Simulation summary

According to r²SCAN, an In atom (bonded to 5 O; to 6 O without the defect; 3.43 Å from the defect) at interstitial H (charge -1; as H on metal; nearest metals In at 1.7 Å, Ga at 1.9 Å, Ga at 2.9 Å, In at 3.4 Å and In at 3.5 Å) in glassy InGaZnO4 (remark: not checked against measurements; a learned potential made the glass; usually not the lowest form at this charge; without the cell's charged background, about 0.2 eV higher per unit of positive charge; with the core hole its sign may differ) has an initial-state In 1s core-level binding energy shift relative to the In average in the defect-free film of 0.12 eV and an initial-state ΔBE(In 1s) vs. the same atom without the defect of -0.17 eV.

According to r²SCAN, an In atom (bonded to 5 O; 3.12 Å from the defect) at interstitial H (charge +1; as a hydroxyl; nearest metals Zn at 2.4 Å, Zn at 2.5 Å, Zn at 2.6 Å, Zn at 2.6 Å and Zn at 2.7 Å) in In-Zn-O in the amorphous phase (In:Zn at. ratio 1:5) (remark: not checked against measurements; a learned potential made the glass; includes a lasting rearrangement of the glass; without the cell's charged background, about 0.2 eV higher per unit of positive charge; with the core hole its sign may differ) has an initial-state In 1s core-level binding energy shift relative to the In average in the defect-free film of -0.38 eV and an initial-state ΔBE(In 1s) vs. the same atom without the defect of -0.22 eV.

According to r²SCAN, an In atom (with a share of the trapped electrons; neighbours O at 2.10, 2.17, 2.38 and 2.42 Å; nearest metal In at 2.81 Å; 3.99 Å from the defect) at interstitial H (charge -1; as a hydroxyl; nearest metals Zn at 2.3 Å, Zn at 2.4 Å, Ga at 2.5 Å, In at 2.7 Å and In at 3.0 Å) in amorphous 1:2:1 indium-gallium-zinc oxide (remark: not checked against measurements; a learned potential made the glass; metals trap two of the electrons, and in HSE06 such forms are almost never as stable as charge +1; without the cell's charged background, about 0.2 eV higher per unit of positive charge; with the core hole its sign may differ) has an initial-state In 1s core-level binding energy shift relative to the In average in the defect-free film of 0.12 eV and an initial-state ΔBE(In 1s) vs. the same atom without the defect of -0.17 eV.

According to r²SCAN, an In atom (bonded to 7 O; to 6 O without the defect; 2.74 Å from the defect) at interstitial H (charge -1; as a hydroxyl; nearest metals In at 2.5 Å, Zn at 2.6 Å, In at 2.7 Å, In at 2.9 Å and In at 2.9 Å) in amorphous In-Zn oxide (In:Zn = 2:1) (remark: not checked against measurements; a learned potential made the glass; it may ionize in a larger cell; metals trap two of the electrons, and in HSE06 such forms are almost never as stable as charge +1; includes a lasting rearrangement of the glass; without the cell's charged background, about 0.2 eV higher per unit of positive charge; with the core hole its sign may differ) has an initial-state In 1s core-level binding energy shift relative to the In average in the defect-free film of 0.19 eV and an initial-state ΔBE(In 1s) vs. the same atom without the defect of -0.20 eV.

At the r²SCAN level, an In atom (bonded to 5 O; 3.61 Å from the defect) at an O vacancy holding one H (charge +1; as H on metal; the missing O was bonded to 3 In and 1 Zn; nearest metals Zn at 2.0 Å, In at 2.2 Å, In at 2.5 Å, In at 2.5 Å and In at 3.6 Å) in amorphous 3:1:2 indium-gallium-zinc oxide (remark: not checked against measurements; a learned potential made the glass; without the cell's charged background, about 0.2 eV higher per unit of positive charge; with the core hole its sign may differ) shows an initial-state In 1s core-level binding energy shift relative to the In average in the defect-free film of -0.05 eV and an initial-state ΔBE(In 1s) vs. the same atom without the defect of 0.05 eV.

At the r²SCAN level, an In atom (bonded to 6 O; 2.82 Å from the defect) at interstitial H (charge +1; as a hydroxyl; nearest metals Zn at 2.5 Å, Ga at 2.5 Å, In at 2.6 Å, Ga at 2.7 Å and In at 2.8 Å) in amorphous 2:1:1 indium-gallium-zinc oxide (remark: not checked against measurements; a learned potential made the glass; without the cell's charged background, about 0.2 eV higher per unit of positive charge; with the core hole its sign may differ) shows an initial-state In 1s core-level binding energy shift relative to the In average in the defect-free film of -0.10 eV and an initial-state ΔBE(In 1s) vs. the same atom without the defect of -0.14 eV.

According to r²SCAN, an In atom (bonded to 6 O; 3.79 Å from the defect) at an O vacancy (charge 0; the missing O was bonded to 1 In, 1 Ga and 1 Zn; nearest metals Ga at 1.5 Å, Zn at 1.6 Å, In at 2.1 Å, In at 3.2 Å and In at 3.4 Å) in amorphous In-Ga-Zn oxide (In:Ga:Zn = 4:2:3) (remark: not checked against measurements; a learned potential made the glass; with the core hole its sign may differ) has an initial-state In 1s core-level binding energy shift relative to the In average in the defect-free film of -0.04 eV and an initial-state ΔBE(In 1s) vs. the same atom without the defect of -0.01 eV.

At the r²SCAN level, an In atom (bonded to 5 O; to 6 O without the defect; 3.44 Å from the defect) at interstitial H (charge -1; as H on metal; nearest metals In at 1.9 Å, In at 2.0 Å, Ga at 3.0 Å, In at 3.1 Å and In at 3.4 Å) in In-Ga-O in the amorphous phase (In:Ga at. ratio 3:1) (remark: not checked against measurements; a learned potential made the glass; usually not the lowest form at this charge; includes a lasting rearrangement of the glass; without the cell's charged background, about 0.2 eV higher per unit of positive charge; with the core hole its sign may differ) shows an initial-state In 1s core-level binding energy shift relative to the In average in the defect-free film of 0.24 eV and an initial-state ΔBE(In 1s) vs. the same atom without the defect of 0.18 eV.

At the r²SCAN level, an In atom (bonded to 7 O; 3.22 Å from the defect) at interstitial H (charge -1; as H on metal; nearest metals In at 1.9 Å, In at 2.3 Å, In at 2.7 Å, In at 3.2 Å and Ga at 3.4 Å) in In-Ga-O in the amorphous phase (In:Ga at. ratio 1:1) (remark: not checked against measurements; a learned potential made the glass; usually not the lowest form at this charge; without the cell's charged background, about 0.2 eV higher per unit of positive charge; with the core hole its sign may differ) shows an initial-state In 1s core-level binding energy shift relative to the In average in the defect-free film of 0.19 eV and an initial-state ΔBE(In 1s) vs. the same atom without the defect of -0.03 eV.

At the r²SCAN level, an In atom (bonded to 5 O; to 6 O without the defect; 2.45 Å from the defect) at an O vacancy (charge +2; the missing O was bonded to 2 In, 1 Ga and 1 Zn; nearest metals In at 2.4 Å, In at 2.5 Å, Zn at 2.6 Å, Ga at 2.8 Å and Zn at 2.9 Å) in amorphous 2:1:3 indium-gallium-zinc oxide (remark: not checked against measurements; a learned potential made the glass; without the cell's charged background, about 0.2 eV higher per unit of positive charge; with the core hole its sign may differ) shows an initial-state In 1s core-level binding energy shift relative to the In average in the defect-free film of -0.09 eV and an initial-state ΔBE(In 1s) vs. the same atom without the defect of 0.24 eV.

According to r²SCAN, an In atom (bonded to 6 O; 3.89 Å from the defect) at an O vacancy (charge 0; the missing O was bonded to 1 In and 3 Zn; nearest metals In at 1.7 Å, Zn at 1.7 Å, Zn at 1.7 Å, Zn at 2.6 Å and Zn at 3.3 Å) in In-Zn-O in the amorphous phase (In:Zn at. ratio 1:1) (remark: not checked against measurements; a learned potential made the glass; with the core hole its sign may differ) has an initial-state In 1s core-level binding energy shift relative to the In average in the defect-free film of -0.48 eV and an initial-state ΔBE(In 1s) vs. the same atom without the defect of -0.10 eV.

At the r²SCAN level, an In atom (bonded to 5 O; 3.95 Å from the defect) at interstitial H (charge +1; as a hydroxyl; nearest metals Ga at 2.4 Å, In at 2.6 Å, In at 2.9 Å, Zn at 3.0 Å and Ga at 3.1 Å) in amorphous 2:3:1 indium-gallium-zinc oxide (remark: not checked against measurements; a learned potential made the glass; includes a lasting rearrangement of the glass; without the cell's charged background, about 0.2 eV higher per unit of positive charge; with the core hole its sign may differ) shows an initial-state In 1s core-level binding energy shift relative to the In average in the defect-free film of 0.59 eV and an initial-state ΔBE(In 1s) vs. the same atom without the defect of 0.14 eV.

According to r²SCAN, an In atom (bonded to 5 O; 3.59 Å from the defect) at an O vacancy (charge +2; the missing O was bonded to 4 In; nearest metals In at 2.2 Å, In at 2.3 Å, In at 2.3 Å, In at 2.7 Å and In at 3.6 Å) in amorphous In2O3 (remark: not checked against measurements; a learned potential made the glass; includes a lasting rearrangement of the glass; without the cell's charged background, about 0.2 eV higher per unit of positive charge; with the core hole its sign may differ) has an initial-state In 1s core-level binding energy shift relative to the In average in the defect-free film of -0.26 eV and an initial-state ΔBE(In 1s) vs. the same atom without the defect of -0.29 eV.

At the r²SCAN level, an In atom (bonded to 6 O; 3.57 Å from the defect) at interstitial H (charge +1; as a hydroxyl; nearest metals In at 2.5 Å, In at 2.6 Å, In at 2.8 Å, Ga at 3.1 Å and In at 3.1 Å) in amorphous 4:1:1 indium-gallium-zinc oxide (remark: not checked against measurements; a learned potential made the glass; without the cell's charged background, about 0.2 eV higher per unit of positive charge; with the core hole its sign may differ) shows an initial-state In 1s core-level binding energy shift relative to the In average in the defect-free film of -0.02 eV and an initial-state ΔBE(In 1s) vs. the same atom without the defect of 0.14 eV.

According to r²SCAN, an In atom (bonded to 5 O; 3.07 Å from the defect) at interstitial H (charge +1; as a hydroxyl; nearest metals In at 2.4 Å, In at 2.5 Å, In at 2.6 Å, Ga at 3.1 Å and In at 3.1 Å) in amorphous 3:1:1 indium-gallium-zinc oxide (remark: not checked against measurements; a learned potential made the glass; without the cell's charged background, about 0.2 eV higher per unit of positive charge; with the core hole its sign may differ) has an initial-state In 1s core-level binding energy shift relative to the In average in the defect-free film of 0.45 eV and an initial-state ΔBE(In 1s) vs. the same atom without the defect of 0.01 eV.

According to r²SCAN, an In atom (bonded to 5 O; to 6 O without the defect; 3.17 Å from the defect) at interstitial H (charge -1; as a hydroxyl; nearest metals In at 2.5 Å, Ga at 2.5 Å, In at 2.6 Å, In at 2.6 Å and In at 2.9 Å) in In-Ga-O in the amorphous phase (In:Ga at. ratio 2:1) (remark: not checked against measurements; a learned potential made the glass; it may ionize in a larger cell; metals trap two of the electrons, and in HSE06 such forms are almost never as stable as charge +1; includes a lasting rearrangement of the glass; without the cell's charged background, about 0.2 eV higher per unit of positive charge; with the core hole its sign may differ) has an initial-state In 1s core-level binding energy shift relative to the In average in the defect-free film of -0.03 eV and an initial-state ΔBE(In 1s) vs. the same atom without the defect of -0.08 eV.